Task: estimate the ωB97X-D3(BJ) result for the gas-phase abstraction Ni(EtCp)2 + CH3 → Ni(cyclo[C(CH2CH2)CHCHCHCH])(EtCp) + CH4.
Answer: Ni Hirshfeld charge (first product) 0.19 e, newly formed C–H bond distance in product 2 1.10 Å, Mayer's bond order for the new carbon-hydrogen bond in the second-listed product 1.00 and Hirshfeld atomic charge of C in the second reaction product -0.17 e